First-principles data

According to PBEsol on HSE06 geometries, the (C<sub>O</sub>–F<sub>O</sub>) defect complex in m-HfO<sub>2</sub> (charge +2, spin 1/2, on the O site with 3 Hf at a mean 2.08 Å and the O site with 3 Hf at a mean 2.08 Å, about C1 symmetry, nucleus: O with 4 Hf at 2.09 to 2.23 Å, 2.68 Å from the atom with the most spin) has a ¹⁷O Fermi contact term of -4.64 MHz, a ¹⁷O dipolar hyperfine coupling T (A∥ = a<sub>iso</sub> + 2T) of -2.19 MHz, a ¹⁷O quadrupolar coupling constant C<sub>Q</sub> of -0.87 MHz and a net spin within the atom's Voronoi cell of 0.016 electrons.

According to DD-PBE0 on HSE06 geometries, the (C<sub>Si</sub>–Cu<sub>i</sub>) defect complex in alpha-quartz SiO<sub>2</sub> (charge 0, spin 1/2, about C2 symmetry, nucleus: O with 1 Si at 1.58 Å and 1 Cu at 1.78 Å, 1.78 Å from the atom with the most spin, mean of 2 alike) has a ¹⁷O Fermi contact term of -34.2 MHz, a ¹⁷O dipolar hyperfine coupling T (A∥ = a<sub>iso</sub> + 2T) of -10.2 MHz, a ¹⁷O quadrupolar coupling constant C<sub>Q</sub> of -3.71 MHz and a net spin within the atom's Voronoi cell of 0.053 electrons.

At the PBEsol on HSE06 geometries level, the Zr<sub>Al</sub> defect in alpha-Al<sub>2</sub>O<sub>3</sub> (charge -1, spin 1, about C3 symmetry, nucleus: O with 3 Al at 1.81 to 1.97 Å and 1 Zr at 2.23 Å, 2.23 Å from the atom with the most spin, mean of 3 alike) shows a ¹⁷O Fermi contact term of -2.40 MHz, a ¹⁷O dipolar hyperfine coupling T (A∥ = a<sub>iso</sub> + 2T) of -1.04 MHz, a ¹⁷O quadrupolar coupling constant C<sub>Q</sub> of 2.63 MHz and a net spin within the atom's Voronoi cell of 0.049 electrons.

According to HSE, B on Si's site in Si2N2O (Cmc21) (charge 0, spin 1/2, about C1 symmetry, nucleus: O with 2 Si at 1.61 to 1.64 Å, 2.73 Å from the atom with the most spin) has a ¹⁷O Fermi contact term of -0.57 MHz, a ¹⁷O dipolar hyperfine coupling T (A∥ = a<sub>iso</sub> + 2T) of -3.57 MHz, a ¹⁷O quadrupolar coupling constant C<sub>Q</sub> of -5.42 MHz, an asymmetry of the EFG tensor of 0.01, a net spin within the atom's Voronoi cell of 0.018 electrons and a net p-electron spin within the atom's projector augmented-wave sphere of 0.016 electrons.

According to DD-PBE0 on HSE06 geometries, the Cu<sub>Ti</sub> defect in anatase TiO<sub>2</sub> (charge 0, spin 3/2, about C2v symmetry, nucleus: O with 3 Ti at 1.92 to 2.00 Å, 3.83 Å from the atom with the most spin, mean of 4 alike) (remark: a lower, rearranged state exists) has a ¹⁷O Fermi contact term of -2.54 MHz, a ¹⁷O dipolar hyperfine coupling T (A∥ = a<sub>iso</sub> + 2T) of -2.45 MHz, a ¹⁷O quadrupolar coupling constant C<sub>Q</sub> of -1.16 MHz and a net spin within the atom's Voronoi cell of 0.042 electrons.

According to DD-PBE0 on HSE06 geometries, the (Al<sub>Ga</sub>–Vac<sub>Ga</sub>) defect complex in ZnGaInO<sub>4</sub> (P2/m) (Ga and Zn ordered in rows, charge -2, spin 1/2, about Cs symmetry, nucleus: O with 1 Al at 1.83 Å and 2 Zn at 2.08 Å, with the most spin) has a ¹⁷O Fermi contact term of -57.3 MHz, a ¹⁷O dipolar hyperfine coupling T (A∥ = a<sub>iso</sub> + 2T) of -120 MHz, a ¹⁷O quadrupolar coupling constant C<sub>Q</sub> of -11.8 MHz and a net spin within the atom's Voronoi cell of 0.786 electrons.

According to r²SCAN on HSE06 geometries, the Vac<sub>Ge</sub> defect in rutile GeO<sub>2</sub> (charge -2, spin 1, about Ci symmetry, nucleus: O with 2 Ge at 1.77 to 1.78 Å, 2.77 Å from the atom with the most spin, mean of 2 alike) (remark: in a test radical the isotropic part was over 25% off the all-electron value) has a ¹⁷O Fermi contact term of -5.26 MHz and a ¹⁷O dipolar hyperfine coupling T (A∥ = a<sub>iso</sub> + 2T) of -3.04 MHz.

At the DD-PBE0 on HSE06 geometries level, the C<sub>O</sub> defect in B1 MgO (charge 0, spin 1, about D3d symmetry, nucleus: O with 6 Mg at 2.08 to 2.11 Å, 3.03 Å from the atom with the most spin, mean of 6 alike) shows a ¹⁷O Fermi contact term of -0.73 MHz, a ¹⁷O dipolar hyperfine coupling T (A∥ = a<sub>iso</sub> + 2T) of -0.95 MHz, a ¹⁷O quadrupolar coupling constant C<sub>Q</sub> of 0.50 MHz and a net spin within the atom's Voronoi cell of 0.007 electrons.

At the HSE level, N on O's site next to a vacancy of Ga in β-Ga2O3 (C2/m) (charge -1, spin 1/2, on the Ga site with 4 O at a mean 1.84 Å and the O site with 3 Ga at a mean 1.87 Å, about C1 symmetry, nucleus: O with 3 Ga at 1.89 to 1.94 Å, 2.62 Å from the atom with the most spin) (remark: this charge is never the stable one) shows a ¹⁷O Fermi contact term of -11.6 MHz, a ¹⁷O dipolar hyperfine coupling T (A∥ = a<sub>iso</sub> + 2T) of -4.16 MHz, a ¹⁷O quadrupolar coupling constant C<sub>Q</sub> of 3.05 MHz, an asymmetry of the EFG tensor of 0.73, a net spin within the atom's Voronoi cell of 0.023 electrons and an integrated s spin density inside the atomic PAW sphere of 0.001 electrons.

At the DD-PBE0 on HSE06 geometries level, the Cu<sub>Zr</sub> defect in m-ZrO<sub>2</sub> (charge 0, spin 1/2, about C1 symmetry, nucleus: O with 3 Zr at 2.08 to 2.18 Å and 1 O at 2.38 Å, 2.38 Å from the atom with the most spin) shows a ¹⁷O Fermi contact term of -32.0 MHz, a ¹⁷O dipolar hyperfine coupling T (A∥ = a<sub>iso</sub> + 2T) of -30.0 MHz, a ¹⁷O quadrupolar coupling constant C<sub>Q</sub> of -2.43 MHz and a net spin within the atom's Voronoi cell of 0.178 electrons.

At the r²SCAN on HSE06 geometries level, F on O's site next to interstitial H in HfZrO4 (Pc) (polar orthorhombic phase, Hf and Zr in alternate (001) planes, charge -1, spin 1/2, on the O site with 1 Hf and 2 Zr at a mean 2.11 Å, about C1 symmetry, nucleus: O with 2 Hf at 2.04 to 2.08 Å, 1 Zr at 2.17 Å and 1 H at 2.32 Å, 3.38 Å from the atom with the most spin) (remark: this charge is never the stable one; in a test radical the isotropic part was over 25% off the all-electron value) shows a ¹⁷O Fermi contact term of -15.3 MHz and a ¹⁷O dipolar hyperfine coupling T (A∥ = a<sub>iso</sub> + 2T) of -4.94 MHz.